We ran v2-sregTM on a neutral Ag-on-Zr antisite in Al2AgZr2 (P4/mbm) (40-atom simulation cell) and found that its electronic density of states near the Fermi level (within about 0.4 eV) is 0.531 states/eV per atom.

When a neutral Se vacancy (site 3 of 7) in Sn2Pt3S3Se7 (P3m1) (45-atom cell) is calculated with optB88-vdW, the electronic density of states near the Fermi level (within about 0.4 eV) is 0.151 states/eV per atom.

We ran HSE06 hybrid DFT on Sc replacing Nb (site 4 of 5) in NbTaC (P3m1) (with 6.67% scandium) and found that its electronic density of states near the Fermi level (within about 0.4 eV) is 0.253 states/eV per atom.

We ran r2SCAN meta-GGA on Zr3HfSb2As2 (P3m1) and found that its electronic density of states near the Fermi level (within about 0.4 eV) is 0.310 states/eV per atom.

When Sc6SbSe5 (C2/m) is calculated with r2SCAN meta-GGA, the electronic density of states near the Fermi level (within about 0.4 eV) is 0.573 states/eV per atom.

We ran rVV10 on W replacing Ta (site 1 of 2) in 6R-tantalum(IV) selenide (1-in-8 replacement) and found that its electronic density of states near the Fermi level (within about 0.4 eV) is 0.599 states/eV per atom.

We ran HSE06 hybrid DFT on Pd replacing Co (11-fold site) in Co6CaAs4 (P-6m2) (1-in-18 replacement) and found that its electronic density of states near the Fermi level (within about 0.4 eV) is 0.446 states/eV per atom.

When ordered BaIn3.5Al0.5 (P-4m2) is calculated with r2SCAN meta-GGA, the electronic density of states near the Fermi level (within about 0.4 eV) is 0.267 states/eV per atom.

We ran r2SCAN meta-GGA on FeCrW (Imma) and found that its electronic density of states near the Fermi level (within about 0.4 eV) is 1.087 states/eV per atom.

We ran rVV10 on As replacing S (site 1 of 7) in Mo3TaS7Te (P3m1) (1-in-28 replacement) and found that its electronic density of states near the Fermi level (within about 0.4 eV) is 0.264 states/eV per atom.

When Sc replacing Nb (site 3 of 3) in pentaniobium trisilicide (Nb5Si3) (I4/mcm) (with 5% scandium) is calculated with HSE06 hybrid DFT, the electronic density of states near the Fermi level (within about 0.4 eV) is 0.275 states/eV per atom.

When Zn replacing Hg in HgGeSe (P3m1) (1-in-9 replacement) is calculated with HSE06 hybrid DFT, the electronic density of states near the Fermi level (within about 0.4 eV) is 0.151 states/eV per atom.

We ran SOGGA on AlNiHf4 (P4/mcc) and found that its electronic density of states near the Fermi level (within about 0.4 eV) is 1.216 states/eV per atom.

We ran rev-vdW-DF2 on Sn2TiZrS4Se4 (P-1) (remark: doubtful: it relaxed to a cell whose proportions differ from the given one's by over 8%) and found that its electronic density of states near the Fermi level (within about 0.4 eV) is 0.354 states/eV per atom and its energy relative to the composition-weighted average of ZrSnS2Se2 and TiSnS2Se2 in their C2/m forms is 2.910 meV per atom.

We ran DFT (PBEsol) on Ni replacing Cu (site 3 of 4) in Cu9PdRh2 (P4/mmm) (1-in-36 replacement) and found that its electronic density of states near the Fermi level (within about 0.4 eV) is 0.787 states/eV per atom.

We ran DFT-LDA on Y3Si2 (P4/mbm) and found that its electronic density of states near the Fermi level (within about 0.4 eV) is 0.828 states/eV per atom.

We ran HSE06 hybrid DFT on Ti2EuBaO5 (I4mm) and found that its electronic density of states near the Fermi level (within about 0.4 eV) is 0.185 states/eV per atom, its spin polarization ratio near the Fermi energy is 39.61 % and its largest atomic spin magnetic moment is 6.886 μB.

We ran optB88-vdW on Ir2LaGe (I41/amd) and found that its electronic density of states near the Fermi level (within about 0.4 eV) is 0.419 states/eV per atom.

We ran DFT (PBEsol) on BiAu3Sr4 (I4/mmm) and found that its electronic density of states near the Fermi level (within about 0.4 eV) is 0.504 states/eV per atom.

When V2Ti2ZrN5 (R-3m) is calculated with DFT (PBEsol), the electronic density of states near the Fermi level (within about 0.4 eV) is 0.561 states/eV per atom.

When a neutral missing Mg atom (14-fold site) in AuPdPt2Mg4 (R-3m) (32-atom simulation cell) is calculated with rev-vdW-DF2, the electronic density of states near the Fermi level (within about 0.4 eV) is 0.356 states/eV per atom.

When a neutral missing Ir atom in CuIr2Ta (I4/mmm) (32-atom simulation cell) is calculated with r2SCAN+rVV10, the electronic density of states near the Fermi level (within about 0.4 eV) is 0.540 states/eV per atom.

When Cu4Rh3 (I4/mmm) is calculated with r2SCAN meta-GGA, the electronic density of states near the Fermi level (within about 0.4 eV) is 0.945 states/eV per atom.

When a neutral H interstitial in Fe2TlS2 (I4/mmm) (25-atom cell) is calculated with DFT (PBEsol), the electronic density of states near the Fermi level (within about 0.4 eV) is 0.500 states/eV per atom.